We ran r²SCAN+U on Ca4MgNi3Si8O24 (C2, no. 5) and found that its number of electrons in occupied 3d states per Ni atom is 8.2, its nickel 3d band centre (filled states only, valence band top at zero) is -1.97 eV, its number of electrons in occupied 3p states per Si atom is 0.9, its silicon 3p band centre (filled states only, valence band top at zero) is -4.86 eV, its number of electrons in occupied 2p states per O atom is 5.2 and its oxygen 2p band centre (filled states only, valence band top at zero) is -3.08 eV.
When Pr7SiBr12 (R-3) is calculated with r²SCAN+rVV10 (remark: 4f levels left out), the calculated Eg is 0.0 eV.
We ran r²SCAN+rVV10 on rhombohedral ZnIn2S4 and found that its in-plane electron effective mass m*ab is 0.20 m0 and its electron effective mass along c is 0.17 m0.
When La2CoMnO6 (C2/m, no. 12) is calculated with r²SCAN+U, the effective mass of electrons along the crystallographic b axis is 0.92 m0, the me* (3° from [001]) is 1.1 m0 and the electron effective mass at 3° from the normal to the bc plane is 2.1 m0.
When Na3V(SO4)3 (P-1) is calculated with r²SCAN+U, the mean Bader atomic volume of sodium is 9.1 Å3, the mean Bader atomic volume of vanadium is 7.9 Å3, the mean Bader atomic volume of sulfur is 3.4 Å3 and the mean Bader atomic volume of oxygen is 15.8 Å3.
We ran r²SCAN on Ag4In5Ga2 (P-1, no. 2) (remark: metallic, and in good metals electrons carry most of the heat) and found that its K/G is 4.66, its longitudinal speed of sound is 3.06 km/s, its sound velocity vT (shear mode) is 1.25 km/s, its average sound speed v_avg is 1.42 km/s, its Debye temperature TD is 153 K and its lower limit of lattice thermal conductivity is 0.41 W m⁻¹ K⁻¹.
We ran r²SCAN on La3Pt4Al4 (Immm, no. 71) and found that its number of electrons in occupied 3p states per Al atom is 2.1 and its occupied Al 3p band center relative to the Fermi level is -3.09 eV.
We ran r²SCAN on CsAgAlF6 (Pnma) and found that its K0 is 46 GPa.
When the 193Ir Mössbauer effect in La2TiIr3P4 (P-4m2, no. 115) is calculated with r²SCAN, the mean isomer shift δ with respect to metallic iridium is 0.09 mm/s.
When LaIrGe3 (I4mm, no. 107) is calculated with r²SCAN, the bare conduction-electron plasma energy Ep is 3.80 eV, the minimum unscreened plasma energy over polarizations is 3.60 eV, the lowest bulk plasmon energy is 15.83 eV, the absorptance averaged over the solar spectrum in the opaque limit is 46 %, the fraction of daylight transmitted by a 10-nm-thick film is 21 % and the energy width ΔE of the hyperbolic window is 0.00 eV.
When Au4InBi2Sb (I4/mmm) is calculated with r²SCAN+rVV10, the K0 is 86 GPa.
When Ba2HfVS6 (Fm-3m, no. 225) is calculated with r²SCAN, the imaginary dielectric function ε2 (interband only) at 0.5 eV is 1.9, the imaginary dielectric function ε2 (interband only) at 0.75 eV is 2.7, the imaginary dielectric function ε2 (interband only) at 1 eV is 4.4, the imaginary dielectric function ε2 (interband only) at 1.25 eV is 3.6, the imaginary dielectric function ε2 (interband only) at 1.5 eV is 3.5 and the imaginary dielectric function ε2 (interband only) at 2 eV is 4.7.
When K3Cu2PdF9 (P4/mmm, no. 123) is calculated with HSE, the calculated Eg is 3.2 eV.
We ran r²SCAN+rVV10 on Cs2IrBr4Cl2 (I4/mmm, no. 139) and found that its shortest Ir–Cl distance is 2.35 angstrom, its shortest Ir–Br distance is 2.48 angstrom and its shortest Cs–Cl distance is 3.65 angstrom.
We ran r²SCAN on Sr6Bi2Al12O27 (R3, no. 146) and found that its V/N is 14 Å³/atom.
We ran r²SCAN on Ni9AlAs2 (P4/mmm, no. 123) and found that its ρλ along the worst axis is 32.5 ×10⁻¹⁶ Ω m².
When ZrTa5 (Cmmm) is calculated with r²SCAN, the calculated Eg^SOC is 0.00 eV.
We ran r²SCAN on BaMo2H8 (Cm, no. 8) and found that its imaginary dielectric function ε2 (interband only) at 3 eV is 5.9 and its imaginary dielectric function ε2 (interband only) at 5 eV is 5.2.
We ran r²SCAN on In3Al13S21 (Cm, no. 8) and found that its V/N is 23 Å³/atom.
When Bi2NiRhO8 (P2/m, no. 10) is calculated with r²SCAN+U, the mean Bader atomic volume of bismuth is 13.0 Å3, the mean Bader atomic volume of nickel is 9.0 Å3, the mean Bader atomic volume of rhodium is 11.0 Å3 and the mean Bader atomic volume of oxygen is 12.3 Å3.
We ran r²SCAN+rVV10 shifted to the HSE06 gap on MgSn2Te4 (C2/m) and found that its refractive index n (λ → ∞) is 4.65, its high-frequency dielectric constant is 21.6, its real refractive index (589 nm) is 3.89, its long-wavelength refractive-index anisotropy is 2.005, its Δn(589 nm) is 0.084 and its threshold energy for direct absorption of 1 per micrometer is 0.64 eV.
When La2Rh5Zn2Bi (P4/mbm, no. 127) is calculated with r²SCAN, the colour parameter L* is 77, the CIELAB a* is -1, the CIELAB b* is 4 and the CIELAB chroma is 4.
We ran r²SCAN+rVV10 on Sr4Pt2Bi5 (P2/m, no. 10) and found that its ħω_p is 3.03 eV, its Fermi-surface rms average of vF is 5.31 ×10⁵ m/s, its resistivity–mean free path product (ρλ) is 30.9 ×10⁻¹⁶ Ω m², its plasma frequency along the direction where it is lowest is 2.52 eV, its highest plasma frequency ωp in any direction is 3.79 eV and its ρ × λ (best axis) is 21.4 ×10⁻¹⁶ Ω m².
We ran r²SCAN on LaNiRhAl2 (P4/nmm, no. 129) and found that its N(EF) is 0.54 per eV per atom.
We ran r²SCAN on U2AsON (P3m1, no. 156) and found that its optical absorption per unit volume of a small spherical particle in water between 400 and 700 nm is 12 μm²/μm³ and its optical absorption per unit volume of a small spherical particle in water between 700 and 1350 nm is 7.2 μm²/μm³.
When Cs8Bi2Te (Immm, no. 71) is calculated with r²SCAN+rVV10 shifted to the HSE06 gap, the calculated excess of the optical onset over the energy gap is 0.45 eV, the threshold energy for direct absorption of 10 per micrometer is 1.95 eV, the direct absorption coefficient at 589 nm is 18 per μm and the ideal PCE at 0.5 μm absorber thickness (direct transitions only) is 19.1 %.
We ran r²SCAN+rVV10 on La2Ce2C2Br5 (C2/m, no. 12) and found that its formation enthalpy is -1.6 eV/atom.
We ran r²SCAN on La2NiCuCd4 (Amm2, no. 38) and found that its mean Bader effective charge QB of La is 1.35 e, its mean Bader effective charge QB of Ni is -0.65 e, its mean Bader effective charge QB of Cu is -0.60 e and its mean Bader effective charge QB of Cd is -0.36 e.
We ran r²SCAN on Ba3Au4Ge4 (Immm, no. 71) and found that its ħω_p is 3.21 eV, its Fermi-surface rms average of vF is 4.48 ×10⁵ m/s, its resistivity–mean free path product (ρλ) is 22.8 ×10⁻¹⁶ Ω m², its plasma frequency along the direction where it is lowest is 2.69 eV, its highest plasma frequency ωp in any direction is 3.71 eV and its ρ × λ (best axis) is 17.9 ×10⁻¹⁶ Ω m².
We ran r²SCAN+U on Na2NiGaF7 (Imma, no. 74) and found that its effective mass of electrons along the crystallographic b axis is 0.55 m0, its electron effective mass along c is 0.58 m0 and its electron effective mass along [100] is 0.61 m0.
When NiCuZnGa (F-43m, no. 216) is calculated with r²SCAN, the optical reflectivity R at 450 nm is 49 %, the optical reflectivity R at 550 nm is 28 %, the optical reflectivity R at 633 nm is 48 % and the optical reflectivity R at 650 nm is 52 %.
When Ag2Ni2TeO6 (C2/m, no. 12) is calculated with r²SCAN+U, the electron density-of-states effective mass is 0.32 m0, the electron effective density of states (Nc) at 300 K is 4.5e+18 per cm³, the CB1–CB2 separation within the CBM spin channel is 2.60 eV, the effective hole mass is 1.9 m0, the density-of-states mass md* for holes is 7.0 m0 and the NV (300 K) is 4.7e+20 per cm³.